| Compound | Space group | Case | Theory | Remark | Computed E_gap [eV] | lab value |
|---|---|---|---|---|---|---|
| brannerite-type MgV2O6 | C2/m | - | HSEsol | it relaxed far from the starting structure | 4.33 | - |
| Ce3Ga3Ge2O10S3 | P-62c, hexagonal | based on the r2SCAN crystal structure | mTASK | - | 0.84 | - |
| In4(P2S6)3 | P21/c, monoclinic | geometry optimized at the r²SCAN+rVV10 level | PBE0 | - | 3.23 | - |
| normal spinel magnesium aluminate | - | - | r2SCAN+D4 | - | 6.27 | - |
| orthorhombic zinc silicon nitride | Pna21, orthorhombic | based on the r2SCAN crystal structure | DD-RSH-CAM with spin-orbit coupling | - | 5.55 | - |
| Ce15B8N25 | R-3c, rhombohedral | based on the r2SCAN crystal structure | HSE | - | 0.00 | - |
| potassium copper indium selenide (K2CuIn3Se6) | C2/c, monoclinic | - | revPBE+D3 | it relaxed far from the starting structure | 0.89 | - |
| orthorhombic Sb2Se3 | Pnma | - | HSE | - | 1.46 | band gap 1.2 eV (orthorhombic, 0 K, approximate) |